Relaxed structures from a DFT study of As on Al's site at the Al core of the 90° Shockley partial in AlAs (F-43m)

They can include metastable forms and reference structures, such as a clean host or a free molecule. Learned potentials proposed many of the starting structures, and made any amorphous part.

The defect in the dipole's cell (Al287As289), relaxed in r2SCAN:
576
Lattice="19.6482 -19.728 0.0167 22.0094 19.728 -0.0284 0 0 16.0645" pbc="T T T"
As 20.461 -16.853 0.039
Al 22.752 -16.02 0.033
As 15.685 -13.557 0.023
As 22.638 -13.56 0.018
Al 18.006 -12.734 0.02
As 10.99 -10.273 0.027
As 17.978 -10.268 0.014
Al 13.323 -9.438 0.006
Al 20.298 -9.446 0.008
As 20.339 -6.984 0.006
Al 15.712 -6.154 0.002
Al 29.546 -6.209 0.007
Al 8.606 -6.146 0.022
As 29.612 -3.751 -0.004
As 36.282 -3.786 -0.003
As 8.512 -3.685 0.024
Al 3.816 -2.877 0.025
Al 18.207 -2.87 0
As 18.565 -0.424 -0.006
As 38.292 -0.432 -0.012
Al 7.94 0.381 0.036
As 35.491 2.83 0.027
As 21.196 2.88 -0.009
Al 37.809 3.705 0.009
Al 16.709 3.778 -0.009
As 30.658 6.109 0.021
As 16.761 6.216 -0.005
As 23.639 6.172 -0.004
Al 19.064 7.018 -0.005
Al 25.975 6.98 0
Al 32.995 6.96 0.006
As 26.001 9.446 0.001
As 19.066 9.467 0.002
Al 14.47 10.235 0.009
Al 21.373 10.285 -0.002
Al 28.33 10.264 0.008
As 14.435 12.67 0.045
As 21.324 12.741 0.001
As 28.297 12.734 -0.002
Al 16.725 13.501 -0.005
Al 23.632 13.559 -0.002
As 23.518 16.019 -0.002
Al 18.89 16.832 -0.005
As 3.464 -0.423 0.093
Al 1.131 0.416 0.054
Al 30.655 3.622 0.055
Al 31.937 -3.019 0.172
Al 13.986 0.662 0.25
As 32.501 -0.616 0.667
Al 11.631 0.533 1.399
As 34.763 -0.61 1.796
As 12.255 -3.591 1.861
As 28.819 -0.474 1.88
Al 24.379 0.425 1.93
As 11.036 2.927 1.885
Al 6.503 3.785 1.919
Al 8.688 7.022 1.906
As 16.991 -16.845 2.039
Al 19.296 -16.016 2.038
As 19.177 -13.557 2.028
As 26.057 -13.514 1.995
Al 14.478 -12.769 2.031
Al 21.479 -12.73 2.019
As 14.476 -10.282 2.021
As 21.45 -10.273 2.015
As 28.346 -10.279 2.005
Al 16.809 -9.451 2.022
Al 30.66 -9.513 1.994
Al 9.83 -9.415 2.038
Al 23.751 -9.438 2.009
As 30.643 -7.091 2.004
As 16.853 -6.979 2.022
As 23.787 -6.987 2.006
As 9.84 -6.917 2.028
Al 19.191 -6.16 2.014
Al 26.098 -6.177 1.998
Al 12.189 -6.082 1.959
As 5.032 -3.68 2.042
As 19.327 -3.696 2.015
As 26.195 -3.72 1.985
Al 35.151 -3.04 2.022
Al 21.67 -2.857 1.998
Al 28.508 -2.93 1.991
Al 14.697 -2.832 1.983
As 22.017 -0.408 1.982
Al 17.535 0.416 2.027
Al 39.329 0.428 2.013
As 4.265 2.865 2.034
As 17.771 2.877 2.001
As 24.7 2.875 1.983
Al 34.202 3.573 2.024
Al 20.083 3.714 2.006
Al 27.078 3.665 1.99
Al 13.313 3.833 2
As 27.148 6.14 2.001
As 34.153 6.077 2.01
As 20.181 6.173 2.008
As 13.314 6.25 1.994
Al 15.634 7.012 2.008
Al 22.499 6.999 2.009
Al 29.495 6.952 2.035
As 15.616 9.445 2.021
As 29.516 9.441 2.017
As 22.523 9.461 2.011
Al 17.916 10.272 2.015
Al 24.845 10.281 2.012
As 17.862 12.719 2.022
As 24.81 12.747 2.012
Al 20.156 13.552 2.012
Al 27.131 13.577 2.012
As 20.036 16.007 2.011
Al 22.322 16.844 2.004
As 22.003 19.301 2.012
Al 32.939 -6.31 2.095
Al 7.356 -2.82 2.069
As 15.242 -0.42 2.06
Al 4.642 0.409 2.077
As 31.768 2.782 2.107
As 32.897 -3.887 2.206
As 7.027 -0.356 2.175
Al 31.068 0.402 2.348
As 11.796 -0.417 3.694
Al 11.19 -2.805 3.932
Al 27.727 0.387 3.883
As 9.868 3.83 3.934
As 20.453 -16.856 4.045
Al 22.741 -16.017 4.04
As 15.679 -13.57 4.035
As 22.625 -13.565 4.03
Al 18 -12.743 4.033
Al 24.908 -12.726 4.02
As 10.993 -10.281 4.04
As 17.977 -10.278 4.026
As 24.879 -10.284 4.017
Al 20.295 -9.453 4.022
Al 27.178 -9.483 4.006
Al 13.316 -9.411 4.022
As 27.182 -7.052 4.008
As 20.338 -6.993 4.017
As 13.338 -6.916 3.999
Al 29.499 -6.327 4.01
Al 22.653 -6.158 4.011
Al 15.696 -6.128 4.028
Al 8.682 -6.034 4.041
As 29.494 -3.918 3.982
As 15.8 -3.655 4.034
As 22.782 -3.701 4.002
As 8.711 -3.508 4.046
Al 3.787 -2.885 4.04
Al 18.188 -2.855 4.021
Al 25.104 -2.876 3.993
As 3.439 -0.429 4.036
As 25.404 -0.424 3.97
As 38.12 -0.424 3.956
Al 1.107 0.413 4.035
Al 20.922 0.423 4.022
Al 35.734 0.404 3.967
As 28.226 2.823 4.014
As 14.35 2.856 3.974
As 21.215 2.877 4.009
As 35.458 2.855 4.019
As 7.556 2.992 4.011
Al 16.655 3.701 4.008
Al 23.556 3.701 4.003
Al 37.795 3.691 4.008
As 16.731 6.157 4.018
As 23.657 6.168 4.009
As 9.856 6.292 3.972
Al 12.221 7.029 4.008
Al 19.04 6.99 4.017
Al 25.994 6.983 4.014
Al 32.996 6.95 4.025
As 12.139 9.45 4.01
As 19.051 9.446 4.024
As 26.028 9.46 4.015
Al 14.468 10.218 4.038
Al 21.359 10.275 4.02
Al 28.359 10.301 4.023
As 21.31 12.733 4.023
As 28.36 12.795 4.014
Al 16.71 13.518 4.038
Al 23.618 13.553 4.017
As 23.494 16.013 4.016
Al 18.864 16.85 4.01
As 36.26 -3.758 4.072
As 18.567 -0.409 4.071
Al 14.097 0.381 4.053
Al 30.638 3.622 4.114
As 30.652 6.109 4.063
As 14.436 12.644 4.075
Al 31.716 -3.03 4.192
Al 8.036 0.568 4.255
As 31.215 -0.618 4.587
Al 10.356 0.563 5.382
As 28.904 -0.631 5.755
As 10.971 2.919 5.939
Al 19.273 -16.031 6.049
As 19.163 -13.569 6.044
As 26.048 -13.514 6.045
Al 14.514 -12.729 6.046
Al 21.468 -12.742 6.042
As 14.493 -10.254 6.027
As 21.437 -10.285 6.034
As 28.34 -10.276 6.009
Al 23.738 -9.452 6.026
Al 30.652 -9.492 6.043
Al 9.832 -9.42 6.05
Al 16.823 -9.441 6.034
As 30.628 -7.07 6.04
As 16.866 -6.977 6.024
As 23.765 -7.003 6.021
As 9.842 -6.92 6.046
Al 19.2 -6.16 6.025
Al 26.075 -6.207 6.017
Al 12.188 -6.078 6.029
As 26.148 -3.76 6.007
As 5.012 -3.706 6.037
As 19.337 -3.701 6.018
As 12.252 -3.581 6.024
Al 28.47 -3.045 5.992
Al 21.679 -2.864 6.017
Al 7.324 -2.827 6.037
As 34.822 -0.457 6.022
As 22.038 -0.418 6.021
Al 24.374 0.422 6.015
Al 39.25 0.41 6.007
As 4.242 2.87 6.021
As 17.753 2.866 6.02
As 24.694 2.875 6.016
Al 20.077 3.699 6.016
Al 27.065 3.669 6.021
Al 13.309 3.767 5.961
As 27.147 6.143 6.026
As 13.303 6.198 6.014
As 20.179 6.161 6.021
As 34.204 6.159 6.033
Al 8.68 7.024 6.046
Al 15.62 6.996 6.029
Al 22.499 6.987 6.017
As 15.607 9.435 6.048
As 29.515 9.448 6.037
As 22.523 9.45 6.022
Al 17.907 10.272 6.033
Al 24.844 10.268 6.022
As 17.856 12.722 6.048
As 24.804 12.733 6.019
Al 20.146 13.566 6.028
Al 27.123 13.56 6.018
As 20.021 16.026 6.027
Al 22.311 16.856 6.021
As 21.98 19.314 6.009
As 16.96 -16.855 6.05
Al 32.926 -6.271 6.088
As 32.87 -3.849 6.15
Al 35.086 -2.914 6.067
Al 14.668 -2.806 6.064
As 6.763 -0.408 6.107
Al 4.477 0.404 6.07
Al 17.387 0.418 6.072
As 31.957 2.841 6.102
Al 34.28 3.688 6.062
Al 6.489 3.785 6.098
Al 29.491 6.96 6.063
As 14.995 -0.355 6.191
Al 32.55 0.432 6.316
As 10.222 -0.388 7.685
Al 10.846 -2.795 7.934
Al 28.05 0.344 7.916
As 22.625 -13.57 8.047
As 17.976 -10.271 8.047
As 24.88 -10.263 8.034
Al 27.186 -9.477 8.03
Al 13.324 -9.438 8.041
Al 20.294 -9.449 8.044
As 13.366 -6.959 8.015
As 20.335 -6.986 8.04
As 27.187 -7.043 8.026
Al 29.489 -6.266 8.048
Al 15.716 -6.153 8.036
Al 22.654 -6.156 8.034
As 29.515 -3.85 8.035
As 15.85 -3.694 8.031
As 22.788 -3.697 8.028
Al 18.213 -2.871 8.032
Al 25.116 -2.854 8.018
As 18.583 -0.427 8.025
As 25.58 -0.422 7.96
As 38.185 -0.419 8.044
Al 20.908 0.421 8.011
As 28.276 2.813 7.997
As 7.627 2.874 8.042
As 21.205 2.874 8.025
As 14.38 3.006 8.007
Al 23.546 3.704 8.022
Al 37.785 3.692 8.043
Al 9.849 3.801 7.998
Al 16.682 3.764 8.018
As 9.867 6.226 8.002
As 16.757 6.203 8.037
As 23.646 6.166 8.028
Al 12.176 7.011 8.026
Al 19.06 7.014 8.029
Al 25.983 6.972 8.033
Al 32.998 6.952 8.049
As 12.159 9.437 8.02
As 26.008 9.442 8.033
As 19.065 9.464 8.036
Al 21.371 10.287 8.029
Al 28.336 10.265 8.045
As 21.321 12.745 8.029
As 28.305 12.739 8.033
Al 16.693 13.556 8.05
Al 23.63 13.563 8.027
As 23.513 16.023 8.021
Al 18.847 16.857 8.037
As 20.448 -16.859 8.052
Al 22.739 -16.028 8.056
As 15.682 -13.564 8.057
Al 18 -12.738 8.056
Al 24.899 -12.7 8.054
As 10.992 -10.277 8.062
Al 8.614 -6.133 8.056
As 8.525 -3.665 8.058
As 36.227 -3.724 8.082
Al 31.77 -2.952 8.145
Al 3.811 -2.873 8.055
As 31.461 -0.587 8.133
As 3.454 -0.42 8.112
Al 1.107 0.41 8.059
Al 7.928 0.396 8.087
Al 35.806 0.352 8.142
As 35.471 2.83 8.061
Al 30.673 3.579 8.1
As 30.668 6.083 8.061
Al 14.461 10.255 8.055
As 14.416 12.693 8.087
Al 13.984 0.599 8.287
Al 11.666 0.596 9.405
As 12.257 -3.577 9.892
As 26.068 -13.522 10.033
As 21.448 -10.28 10.049
As 28.343 -10.272 10.03
Al 30.659 -9.501 10.043
Al 23.748 -9.446 10.049
As 30.646 -7.08 10.037
As 23.777 -6.995 10.042
Al 19.19 -6.159 10.05
Al 26.086 -6.186 10.035
Al 12.189 -6.07 9.989
As 26.176 -3.735 10.029
Al 21.67 -2.859 10.033
Al 28.482 -2.924 10.03
Al 14.701 -2.821 10.02
As 28.828 -0.486 10.048
As 22.015 -0.41 10.021
Al 24.383 0.411 9.957
Al 39.334 0.419 10.029
As 4.23 2.865 10.046
As 10.984 2.928 9.951
As 17.759 2.875 10.027
As 24.707 2.865 10.019
Al 27.091 3.647 10.017
Al 20.073 3.71 10.03
Al 6.477 3.763 10.026
Al 13.244 3.812 10.005
As 27.154 6.127 10.033
As 13.307 6.24 10.039
As 20.183 6.169 10.036
Al 8.709 7.025 10.013
Al 15.616 7.012 10.043
Al 22.499 6.998 10.034
As 22.525 9.461 10.037
Al 17.911 10.279 10.042
Al 24.845 10.282 10.038
As 17.86 12.728 10.044
As 24.811 12.749 10.037
Al 20.152 13.56 10.038
Al 27.132 13.582 10.042
As 20.034 16.013 10.029
Al 22.32 16.847 10.027
As 22.013 19.303 10.03
As 16.988 -16.849 10.066
Al 19.291 -16.021 10.065
As 19.176 -13.561 10.059
Al 14.479 -12.769 10.066
Al 21.478 -12.738 10.057
As 14.478 -10.281 10.055
Al 9.83 -9.414 10.071
Al 16.81 -9.449 10.057
As 16.853 -6.977 10.059
As 9.841 -6.914 10.06
Al 32.916 -6.202 10.11
As 5.033 -3.677 10.068
As 19.326 -3.696 10.052
Al 7.354 -2.805 10.102
Al 35.104 -2.807 10.091
As 15.275 -0.423 10.1
As 34.579 -0.432 10.091
Al 4.646 0.417 10.101
Al 17.55 0.413 10.061
As 31.812 2.734 10.148
Al 34.222 3.561 10.079
As 34.161 6.073 10.051
Al 29.504 6.932 10.069
As 29.521 9.43 10.052
As 15.614 9.45 10.053
As 32.865 -3.764 10.175
As 7.03 -0.351 10.222
Al 31.251 0.299 10.326
As 11.796 -0.398 11.712
Al 35.91 0.381 11.918
Al 27.187 -9.483 12.04
As 27.186 -7.053 12.041
As 13.335 -6.914 12.029
Al 29.502 -6.325 12.042
Al 22.653 -6.159 12.048
As 29.495 -3.918 12.018
As 22.777 -3.703 12.044
Al 25.099 -2.883 12.034
Al 11.192 -2.775 11.962
As 25.369 -0.43 12.023
As 38.264 -0.416 12.048
Al 27.675 0.397 11.952
As 14.33 2.867 11.992
As 21.207 2.878 12.035
As 7.577 3.006 12.04
Al 16.631 3.7 12.031
Al 23.548 3.704 12.023
Al 37.809 3.703 12.046
Al 9.868 3.789 11.99
As 9.872 6.229 11.998
As 16.729 6.156 12.043
As 23.655 6.171 12.036
Al 12.166 7.038 12.037
Al 19.036 6.986 12.041
Al 25.991 6.987 12.033
As 19.055 9.441 12.044
As 12.159 9.464 12.043
As 26.026 9.464 12.041
Al 21.36 10.274 12.045
Al 28.359 10.304 12.049
As 21.314 12.732 12.044
As 28.36 12.797 12.043
Al 23.621 13.554 12.043
As 23.499 16.013 12.038
Al 18.887 16.857 12.041
As 20.449 -16.855 12.075
Al 22.74 -16.025 12.075
As 15.693 -13.56 12.069
As 22.633 -13.569 12.063
Al 18.009 -12.737 12.066
Al 24.922 -12.734 12.055
As 10.992 -10.284 12.073
As 17.983 -10.274 12.06
As 24.887 -10.288 12.051
Al 20.3 -9.452 12.057
Al 13.314 -9.411 12.052
As 20.339 -6.993 12.053
Al 15.692 -6.124 12.063
Al 8.681 -6.025 12.071
As 15.794 -3.652 12.074
As 36.274 -3.735 12.055
As 8.712 -3.502 12.077
Al 3.791 -2.882 12.067
Al 18.181 -2.851 12.055
As 3.456 -0.425 12.064
As 18.563 -0.407 12.113
Al 1.13 0.417 12.051
Al 14.091 0.393 12.068
Al 20.911 0.424 12.055
As 28.222 2.822 12.058
As 35.501 2.844 12.069
Al 30.653 3.57 12.137
As 30.66 6.073 12.098
Al 32.996 6.944 12.054
Al 14.466 10.257 12.056
As 14.435 12.691 12.073
Al 16.715 13.548 12.052
Al 31.718 -3.031 12.222
Al 8.05 0.605 12.312
As 31.25 -0.623 12.746
Al 10.372 0.59 13.418
As 28.929 -0.613 13.79
As 28.346 -10.271 14.047
As 26.172 -3.757 14.046
Al 28.489 -3.023 14.013
As 34.908 -0.456 13.976
Al 24.327 0.44 14.034
Al 39.376 0.429 14.041
As 11.001 2.923 13.978
As 17.745 2.872 14.045
As 24.679 2.887 14.043
Al 20.069 3.701 14.042
Al 27.044 3.699 14.031
Al 13.277 3.75 13.998
As 13.303 6.193 14.025
As 20.176 6.163 14.049
Al 8.715 7.021 14.002
Al 15.608 6.999 14.047
Al 22.495 6.989 14.044
Al 24.841 10.268 14.05
As 17.871 12.709 14.049
As 24.8 12.732 14.049
Al 27.119 13.558 14.046
As 20.049 16.012 14.049
As 16.986 -16.846 14.091
Al 19.294 -16.022 14.089
As 19.176 -13.561 14.078
As 26.07 -13.523 14.074
Al 14.515 -12.729 14.072
Al 21.48 -12.739 14.071
As 14.492 -10.254 14.058
As 21.448 -10.28 14.067
Al 30.656 -9.484 14.065
Al 9.829 -9.418 14.077
Al 16.823 -9.442 14.065
Al 23.75 -9.447 14.055
As 30.65 -7.056 14.071
As 16.864 -6.977 14.057
As 23.778 -6.997 14.056
As 9.838 -6.92 14.076
Al 32.953 -6.272 14.112
Al 19.198 -6.16 14.058
Al 26.091 -6.204 14.052
Al 12.185 -6.077 14.057
As 5.007 -3.71 14.066
As 19.33 -3.702 14.052
As 12.243 -3.584 14.054
Al 21.669 -2.864 14.051
Al 35.149 -2.918 14.062
Al 7.318 -2.828 14.067
Al 14.653 -2.797 14.101
As 6.758 -0.42 14.141
As 22.009 -0.416 14.06
Al 4.482 0.409 14.109
Al 17.371 0.426 14.105
As 4.227 2.872 14.073
Al 34.307 3.681 14.079
Al 6.487 3.76 14.061
As 27.137 6.165 14.053
As 34.204 6.154 14.065
Al 29.487 6.963 14.076
As 15.611 9.442 14.06
As 29.513 9.449 14.063
As 22.52 9.451 14.051
Al 17.914 10.263 14.051
Al 20.16 13.556 14.054
Al 22.334 16.851 14.052
As 22.066 19.314 14.055
As 32.924 -3.842 14.168
As 14.968 -0.34 14.227
As 31.972 2.813 14.172
Al 32.662 0.428 14.44
As 10.233 -0.432 15.719
Al 27.936 0.414 15.892
Al 9.865 3.793 15.949
As 13.364 -6.96 16.045
Al 25.118 -2.86 16.041
Al 10.832 -2.826 15.971
As 25.542 -0.414 15.969
Al 20.89 0.429 16.049
Al 35.977 0.388 15.973
As 7.642 2.863 16.04
As 28.25 2.856 16.015
As 14.406 3.048 16.044
As 9.871 6.22 16.006
Al 12.179 7.005 16.027
As 12.164 9.432 16.043
Al 24.913 -12.686 16.054
As 24.901 -10.244 16.067
Al 27.211 -9.451 16.053
As 27.235 -7.003 16.063
Al 22.658 -6.154 16.063
As 15.845 -3.693 16.059
As 22.79 -3.693 16.058
Al 23.535 3.713 16.051
